oxygen-vacancy–chlorine complex near the interface of an amorphous HfO2 film on amorphous In2O3 (a-In2O3 side of interface 1, d = 6.5 Å) was studied in r2SCAN (remark: one site in one model; shallow levels aren't counted), where its stable charge state across the a-In2O3 band gap equals 1 e.